Computed values

Crystal & Space group & Theory & Spectral reflectance R(λ) at 450 nm [%] & Spectral reflectance R(λ) at 550 nm [%] & Spectral reflectance R(λ) at 633 nm [%] & Spectral reflectance R(λ) at 650 nm [%] \\
\hline
Y$_3$Pd$_2$Pt & P2$_1$/m & r2SCAN meta-GGA & 45 & 48 & 50 & 50 \\